DFT results

cubic PrPd₂In (Fm-3m, #225), at the lattice parameters of PrAg₂In
functional: r²SCAN
N(E) within ~0.2 eV of EF: 2.151 states/eV per atom
Fermi velocity averaged over the Fermi surface: 1.781 10⁵ m/s
spin polarization near EF: 74.00 %
max. atomic spin moment ms: 2.021 μB

monoclinic AgCuZn₄ (C2/m, #12), (100) biaxial strain, ε = -3%
functional: r2SCAN+D3(BJ)
N(E) within ~0.2 eV of EF: 0.191 states/eV per atom
half-trace of the in-plane stress tensor (compression negative): -3.615 GPa

tetragonal PdNiSn₄ (P4/mmm, #123), +0.75% strain applied along the [001] axis
functional: SOGGA
N(E) within ~0.2 eV of EF: 0.400 states/eV per atom
energy difference ΔE with respect to the unstrained lattice: 0.333 meV/atom
uniaxial tensile stress (negative in compression): 0.816 GPa

L12 NbRu₃ (Pm-3m, #221), +1.2% strain applied along the [110] axis
functional: GGA-PBEsol
N(E) within ~0.2 eV of EF: 1.119 states/eV per atom
Fermi velocity averaged over the Fermi surface: 4.765 10⁵ m/s
uniaxial tensile stress (negative in compression): 3.990 GPa

rhombohedral HfTi₃CrC₅ (R3m, #160), (0001) biaxial strain, ε = -1.5%
functional: GGA-PBEsol
N(E) within ~0.2 eV of EF: 0.273 states/eV per atom
energy difference ΔE with respect to the unstrained lattice: 8.103 meV/atom
half-trace of the in-plane stress tensor (compression negative): -8.611 GPa

trigonal CsLiIrCl₆ (P312, #149)
functional: r²SCAN
N(E) within ~0.2 eV of EF: 0.669 states/eV per atom
spin polarization near EF: -97.67 %
max. atomic spin moment ms: 0.584 μB

tetragonal CoMgGe (P4/nmm, #129), at the lattice parameters of CoGaGe
functional: GGA-PBEsol
N(E) within ~0.2 eV of EF: 0.645 states/eV per atom
spin polarization near EF: 14.28 %
max. atomic spin moment ms: 0.261 μB

Lu4CTe3 (Cmmm)
functional: v2-sregTM
N(E) within ~0.2 eV of EF: 0.340 states/eV per atom

monoclinic Ca₄Ni₄Al (C2/m, #12)
functional: GGA-PBEsol
remark: doubtful
N(E) within ~0.2 eV of EF: 0.518 states/eV per atom

tetragonal TiMo₅Ge₂ (P-4m2, #115)
functional: HSE
N(E) within ~0.2 eV of EF: 0.350 states/eV per atom

TiFe2B4 (Immm), on the lattice of TiIr2B4
functional: r²SCAN
remark: doubtful
N(E) within ~0.2 eV of EF: 0.340 states/eV per atom

rhombohedral Cd₃SnZnSe₅ (R3m, #160)
functional: GGA-PBEsol
N(E) within ~0.2 eV of EF: 0.133 states/eV per atom